At the HSEsol level, KNaPdH4 in I-4m2 (remark: doubtful: it includes the strain energy of another functional's geometry) shows an energy of mixing ΔE_mix (reference states: Na2PdH4 and K2PdH4, both in space group I4/mmm) of 27.59 meV atom⁻¹.